Calculated properties

formula & method & remark & standard deviation over sites of the energy difference ΔE (hydroxyl adjacent to two trapped electrons minus hydride) at charge -1 [eV] \\
\hline
H at an interstitial site in amorphous In-Ge oxide (In:Ge = 5:1 at. ratio) & HISS & a learned potential made the glass; not checked against measurements; some of its traps are shallow in r2SCAN, and may ionise in a larger cell & 0.48 \\